First-principles data

At the SevenNet-0 (machine-learned potential) level, 10H-SiC [P3m1, #156] (+2% [0001] uniaxial strain) shows an energy relative to the unstrained cell of 5.000 meV/atom and a uniaxial stress, positive in tension of 7.615 GPa.

At the RPBE level, CaSO4 [F-43m] (+2% uniaxial strain along [111], other dimensions held) shows an energy relative to the unstrained cell of 1.782 meV/atom and a uniaxial stress, positive in tension of 1.064 GPa.

At the PET-OMAD-S+D3(BJ) (machine-learned potential) level, rhombohedral Ba$_2$STe [R-3m, #166] (+0.75% isotropic strain within the (0001) plane) shows an energy relative to the unstrained cell of 0.656 meV/atom and a mean in-plane stress, positive in tension of 0.397 GPa.

According to r2SCAN, orthorhombic BaPbSn$_2$O$_6$ [Amm2, #38] (+1% isotropic strain within the (001) plane) has an energy relative to the unstrained cell of 2.699 meV/atom and a mean in-plane stress, positive in tension of 3.048 GPa.

At the PET-OMAD-S+D3(BJ) (machine-learned potential) level, orthorhombic PbZrO$_3$ [Amm2, #38] (+2.25% shear, axes [001] and [010]) shows an energy relative to the unstrained cell of 0.874 meV/atom and a shear stress of 0.829 GPa.

At the SevenNet-0 (machine-learned potential) level, InSc2N3 [P-3m1] (-0.8% biaxial strain in the (0001) plane) shows an energy relative to the unstrained cell of 1.694 meV/atom and a mean in-plane stress, positive in tension of -2.873 GPa.

At the PET-OMat-S (machine-learned potential) level, Hf2TiNbN4 [Pmmm] (-2% biaxial strain in the (100) plane) shows an energy relative to the unstrained cell of 13.38 meV/atom and a mean in-plane stress, positive in tension of -9.977 GPa.

According to r2SCAN+SOC, zinc-blende HgSe (-0.75% isotropic strain within the (001) plane) has an energy relative to the unstrained cell of 0.362 meV/atom and a mean in-plane stress, positive in tension of -0.275 GPa.

According to CHGNet 0.3.0+D3(BJ) (machine-learned potential), ceria (CeO$_2$) (+1.5% isotropic strain within the (111) plane) has an energy relative to the unstrained cell of 3.449 meV/atom and a mean in-plane stress, positive in tension of 2.730 GPa.

At the r2SCAN level, orthorhombic CaZn$_2$Cu$_3$ [Cmmm, #65] (+3% [100] uniaxial strain) (remark: doubtful) shows an energy relative to the unstrained cell of 3.184 meV/atom.

According to EAM (force field), hcp Ru [P63/mmc] (+1.5% biaxial strain in the (10-10) plane) has an energy relative to the unstrained cell of 5.164 meV/atom and a mean in-plane stress, positive in tension of 3.865 GPa.

At the PBEsol level, marcasite-type RuP2 [Pnnm] (+3% biaxial strain in the (100) plane, other dimensions held) shows an energy relative to the unstrained cell of 34.87 meV/atom and a mean in-plane stress, positive in tension of 12.30 GPa.

According to PBEsol, trigonal AgIn [P3m1, #156] (+0.8% isotropic strain within the (0001) plane) has an energy relative to the unstrained cell of 0.663 meV/atom and a mean in-plane stress, positive in tension of 0.617 GPa.

According to PBEsol, hexagonal Bi$_2$GaInS$_6$ [P-6m2, #187] (+1.5% [0001] uniaxial strain) has an energy relative to the unstrained cell of 0.834 meV/atom and a uniaxial stress, positive in tension of 0.768 GPa.

At the PET-OMat-S (machine-learned potential) level, orthorhombic HfWTi$_2$O$_8$ [Cmmm, #65] (-1% [100] uniaxial strain) shows an energy relative to the unstrained cell of 1.536 meV/atom and a uniaxial stress, positive in tension of -4.223 GPa.

According to MACE-MPA-0+D3(BJ) (machine-learned potential), InGa2AsSb2 [Cm] (+2.4% uniaxial strain along [100], other dimensions held) has an energy relative to the unstrained cell of 4.723 meV/atom and a uniaxial stress, positive in tension of 2.162 GPa.

According to revPBE, orthorhombic Pb$_2$ZrGeO$_6$ [Amm2, #38] (-3.6% equibiaxial strain in (100), other strain components zero) has an energy relative to the unstrained cell of 19.75 meV/atom and a mean in-plane stress, positive in tension of -6.857 GPa.

At the PBE level, rhombohedral Ga$_4$PAs$_3$ [R3m, #160] (+1% isotropic strain within the (0001) plane) shows an energy relative to the unstrained cell of 1.965 meV/atom and a mean in-plane stress, positive in tension of 1.464 GPa.

According to PET-OMat-S (machine-learned potential), monoclinic Pb$_4$SnS$_2$Te$_3$ [C2/m, #12] (-1% isotropic strain within the (001) plane) has an energy relative to the unstrained cell of 1.652 meV/atom and a mean in-plane stress, positive in tension of -0.836 GPa.

According to vdW-DF-C09, orthorhombic TiWO$_5$ [Amm2, #38] (+1.2% isotropic strain within the (001) plane) has an energy relative to the unstrained cell of 6.420 meV/atom and a mean in-plane stress, positive in tension of 6.526 GPa.

At the MACE-MPA-0 (machine-learned potential) level, monoclinic Fe$_5$Pt$_3$Ni$_4$ [Pm, #6] (-2.4% isotropic strain within the (001) plane) shows an energy relative to the unstrained cell of 16.25 meV/atom and a mean in-plane stress, positive in tension of -8.659 GPa.

At the GFN1-xTB (tight binding) level, wurtzite CuI (+3% [0001] uniaxial strain) shows an energy relative to the unstrained cell of 5.583 meV/atom and a uniaxial stress, positive in tension of 2.029 GPa.

At the PBE level, monoclinic Cd$_2$Hg$_2$S$_2$TeSe [Pm, #6] (+2.4% uniaxial deformation along [001], cell otherwise fixed) shows an energy relative to the unstrained cell of 3.262 meV/atom and a uniaxial stress, positive in tension of 1.586 GPa.

According to Tersoff (force field), monoclinic GeSi$_3$ [C2, #5] (-4.5% isotropic strain within the (001) plane) has an energy relative to the unstrained cell of 45.18 meV/atom and a mean in-plane stress, positive in tension of -7.562 GPa.